Calculated properties

Q: What does r²SCAN give for CsF₆PuSn (No. 1)?
A: The Pu local moment is 4.33 μB.